With ωB97M-V//ωB97X-D3(BJ), we obtain for an intermediate in the gas-phase ligand-exchange reaction HfI4 + AlH(CH3)2 → HfHI3 + Al(CH3)2I (total spin 0, having both the existing and the new bonds) (remark: not checked against measurements) an enthalpy at 298 K with respect to the infinitely separated reactants of -96.5 kJ/mol.
With ωB97M-V//ωB97X-D3(BJ), we obtain for an intermediate in the Ir(SiH3)(CO)3 + CH3CHCH2 channel of the gas-phase Ir(CH2CHCH2)(CO)3 + SiH4 reaction (S = 0, its only reacting bonds being the original Ir–C and the newly formed Ir–Si) (remark: not checked against measurements) an enthalpy at 298 K with respect to the infinitely separated reactants of -46.3 kJ/mol.
With ωB97M-V//ωB97X-D3(BJ), we obtain for the post-reactive complex in the gas-phase abstraction reaction of H atoms with TaI5 to give TaI4 and HI (spin-1/2 state) (remark: not checked against measurements; strong spin-orbit coupling is left out) an enthalpy at 298 K with respect to the infinitely separated reactants of -143.5 kJ/mol.
With PW6B95-D3(BJ)//ωB97X-D3(BJ), we obtain for an intermediate of the gas-phase oxidative addition RhCp + Si2H6 → Rh(SiH3)2Cp (triplet, with both the old and the new bonds) (remark: not checked against measurements) an enthalpy at 298 K with respect to the infinitely separated reactants of -136.3 kJ/mol.
With PW6B95-D3(BJ)//ωB97X-D3(BJ), we obtain for an intermediate of the gas-phase ligand exchange Rh(Me-amd)(CO)2 + AlH3 → RhH(CO)2 + AlH2(Me-amd) (singlet, with both the old and the new bonds; Me-amd: N,N'-dimethylacetamidinate) (remark: not checked against measurements) an enthalpy at 298 K with respect to the infinitely separated reactants of -208.8 kJ/mol.
Calculations on an intermediate in the gas-phase ligand-exchange reaction AlH(CH3)2 + AlCl3 → AlH(CH3)Cl + Al(CH3)Cl2 (total spin 0, having both the existing and the new bonds) with PW6B95-D3(BJ)//ωB97X-D3(BJ) (remark: not checked against measurements) yield an enthalpy at 298 K with respect to the infinitely separated reactants of -124.1 kJ/mol.
Calculations on an intermediate in the gas-phase formation of RhH2Cl(PF3)2 from RhCl(PF3)2 and H2 via oxidative addition (total spin 0, having both the existing and the new bonds) with PW6B95-D3(BJ)//ωB97X-D3(BJ) (remark: not checked against measurements) yield an enthalpy at 298 K with respect to the infinitely separated reactants of -39.4 kJ/mol.
Calculations on the pre-reactive complex of VOCl3 and BH3 in their gas-phase addition to form VH(BH2O)Cl3 (in the singlet electronic state) with r²SCAN-D4//ωB97X-D3(BJ) (remark: not checked against measurements) yield an enthalpy at 298 K with respect to the infinitely separated reactants of -66.1 kJ/mol.